Calculated properties

compound; case; method; product-state bond length of the newly formed C–O bond [Å]; product-state bond length of the newly formed H–O bond [Å]
α-cristobalite SiO2(101) with single silanols (one OH per surface Si) at 4.9 per nm²; "reaction O-Zr(NEtMe)3* + O3 → O-Zr(NEtMe)2(NMeCHMe-OOOH)* (oxidant's insertion; following O-H* + Zr(NEtMe)4 → O-Zr(NEtMe)3* + HNEtMe; the grafted Zr is bonded to one O and one OH of the surface), A = 1.63 nm² per surface cell"; r2SCAN+rVV10; 1.59; 0.97